- BaZnAlSi₂ [I4̄m2]: DFT (r2SCAN) optical reflectivity R at 450 nm 56 %, optical reflectivity R at 550 nm 55 %, optical reflectivity R at 633 nm 54 %, optical reflectivity R at 650 nm 53 %
- Sc₄PdGa₃ [Pmm2]: DFT (r2SCAN) optical reflectivity R at 450 nm 42 %, optical reflectivity R at 550 nm 47 %, optical reflectivity R at 633 nm 56 %, optical reflectivity R at 650 nm 57 %
- Zr₄RhZn₃ [P4/mmm]: DFT (r2SCAN) optical reflectivity R at 450 nm 50 %, optical reflectivity R at 550 nm 57 %, optical reflectivity R at 633 nm 58 %, optical reflectivity R at 650 nm 58 %
- BaAl [R3̄m]: r2SCAN+rVV10 optical reflectivity R at 450 nm 42 %, optical reflectivity R at 550 nm 45 %, optical reflectivity R at 633 nm 47 %, optical reflectivity R at 650 nm 46 %
- ordered ZrAs₀.₇₅P₀.₂₅ [P3̄m1]: DFT (r2SCAN) optical reflectivity R at 450 nm 39 %, optical reflectivity R at 550 nm 48 %, optical reflectivity R at 633 nm 52 %, optical reflectivity R at 650 nm 53 %
- NbPd₆Ga [P4/mmm]: DFT (r2SCAN) optical reflectivity R at 450 nm 64 %, optical reflectivity R at 550 nm 65 %, optical reflectivity R at 633 nm 59 %, optical reflectivity R at 650 nm 59 %
- NbNi₁₅Ge₄ [P4/mmm]: DFT (r2SCAN) optical reflectivity R at 450 nm 57 %, optical reflectivity R at 550 nm 63 %, optical reflectivity R at 633 nm 67 %, optical reflectivity R at 650 nm 68 %
- ordered Ba₀.₅Sr₀.₅Mg [P4/mmm]: DFT (r2SCAN) optical reflectivity R at 450 nm 53 %, optical reflectivity R at 550 nm 55 %, optical reflectivity R at 633 nm 49 %, optical reflectivity R at 650 nm 49 %
- CaRh₆In₅ [Cmmm]: DFT (r2SCAN) optical reflectivity R at 450 nm 47 %, optical reflectivity R at 550 nm 51 %, optical reflectivity R at 633 nm 52 %, optical reflectivity R at 650 nm 52 %
- Ti₂ZnN MAX phase: DFT (r2SCAN) optical reflectivity R at 450 nm 52 %, optical reflectivity R at 550 nm 47 %, optical reflectivity R at 633 nm 53 %, optical reflectivity R at 650 nm 54 %
- ScIrZnGa [F4̄3m]: DFT (r2SCAN) optical reflectivity R at 450 nm 47 %, optical reflectivity R at 550 nm 44 %, optical reflectivity R at 633 nm 44 %, optical reflectivity R at 650 nm 44 %
- TaPdP₂ [Pnma]: DFT (r2SCAN) optical reflectivity R at 450 nm 46 %, optical reflectivity R at 550 nm 49 %, optical reflectivity R at 633 nm 53 %, optical reflectivity R at 650 nm 54 %
- MgIr₂Ga₂ [P4/mbm]: DFT (r2SCAN) optical reflectivity R at 450 nm 50 %, optical reflectivity R at 550 nm 52 %, optical reflectivity R at 633 nm 51 %, optical reflectivity R at 650 nm 51 %
- La4Sb2PN2 [C2/m]: r2SCAN+rVV10 optical reflectivity R at 450 nm 31 %, optical reflectivity R at 550 nm 28 %, optical reflectivity R at 633 nm 25 %, optical reflectivity R at 650 nm 25 %
- Ag2Ga4Al3 [P-1]: DFT (r2SCAN) optical reflectivity R at 450 nm 82 %, optical reflectivity R at 550 nm 80 %, optical reflectivity R at 633 nm 79 %, optical reflectivity R at 650 nm 79 %
- Sr₂Pt₄In₃Sb [P4̄m2]: DFT (r2SCAN) optical reflectivity R at 450 nm 54 %, optical reflectivity R at 550 nm 65 %, optical reflectivity R at 633 nm 69 %, optical reflectivity R at 650 nm 70 %